Calculated properties

Q: What does WC give for the Li<sub>3</sub>In (110) surface (space group Fm-3m) (7.0 Å film) (remark: doubtful)?
A: The DOS near E<sub>F</sub> (about ±0.2 eV) is 0.436 states/eV per atom.